crystal; space group; system; functional; calculated bandgap [eV]
(110)-oriented AuPd₃Fe₂ surface; P4/mmm; 7.7 Å thick film; TASK; 0.00
InGeGaTe₃; P3m1; -; r2SCAN meta-GGA; 0.00
TaZr₃S₈; R3̄m; -; HSE06+D3(BJ); 0.00
Mg2V2O7; C2/m; (110) surface, 10.1 Å film; HISS; 5.37
Cu₂YSi₂; -; film with its surfaces parallel to the (100) planes, approximately 8 Å thick, with Ni on the outermost Cu sites; HSE06 hybrid DFT; 0.00
(110)-oriented Zr₂Hf₃CN₄ surface; I4/mmm; 9.1 Å thick film; HSE06 hybrid DFT; 0.00
AgBr; -; film with its surfaces parallel to the (110) planes, roughly 14 angstroms thick; DFT-LDA; 0.45
GaZnSc₂; -; film with its surfaces parallel to the (110) planes, approximately 9 Å thick, with Au on the outermost Ga sites; HSE06 hybrid DFT; 0.00
Pd₂Ti; -; film with its surfaces parallel to the (001) planes, roughly 9 angstroms thick; vdW-DF3-opt2; 0.00
(101)-oriented ZnCr₄V₅ surface; P4/mmm; 5.7 Å thick film; HSE06 hybrid DFT; 0.00
YLaSi₂; Amm2; -; HISS+SOC; 0.00
Y2Sc6AlGaN10; C2; -; GW (G0W0 from r2SCAN); 1.30
CuTi₂H₂; I4/mmm; -; r2SCAN+rVV10; 0.00
(112̄0)-oriented HfGa₂CdO₆ surface; P3̄m1; 3.4 Å thick film; HISS; 4.89
(112̄0)-oriented AlGaInAs₃ surface; P3m1; 8.2 Å thick film; MGGAC; 1.80
MgZn3SeTe3; Pmm2; -; evGW0@PBEsol; 2.49
SnCd₂GeP₃As; P1; -; DFT (PBEsol); 0.34
Ca4AuZn; P4/mmm; (101) surface, 10.5 Å film; r2SCAN+D3(BJ)-ATM; 0.00
Ge₂Sb₂Se₅; Cm; -; TASK; 0.22
Sc₃As₂Se; C2/c; -; TM; 0.00
Cd4ZnSe5; I-4; -; HSE06 hybrid DFT; 1.62
(110)-oriented In₄PdY₅ surface; P4/mmm; 5.0 Å thick film; HSE06 hybrid DFT; 0.00
Al₂Ag₂SO₃; C2; -; evGW@r2SCAN; 2.59
(101̄0)-oriented AlPd₃Sc₂ surface; P3̄m1; 11.7 Å thick film; r2SCAN meta-GGA; 0.00